Computed values

Q: What does HSE06 give for a Ga vacancy with added 2 H near the interface of pseudomorphic Al0.25Ga0.75N on GaN(0001) (4.2 Å into the Al0.25Ga0.75N from interface 1, the Ga face, (0001), of GaN against Al0.25Ga0.75N) (remark: one site in one model; a broken-symmetry spin state; this method missed its lab check)?
A: The energy of the +1/0 transition level relative to the valence-band edge of GaN is 0.61 eV.

Q: What does HSE06 give for a Ga dangling bond (backed by three N) with added NH2 near the interface of Al2SiO5 on GaN(0001) (at a depth of 0.8 Å in GaN, measured from interface 1 between its Ga face (0001) and Al2SiO5) (remark: one site in one model; a metastable level; a lower structure may be missing; the passivant also bonds to other atoms; its depth differs with its charge; this method missed its lab check)?
A: The energy of the +2/+1 transition level relative to the valence-band edge of GaN is 1.19 eV and the energy of the +1/0 transition level relative to the valence-band edge of GaN is 0.34 eV.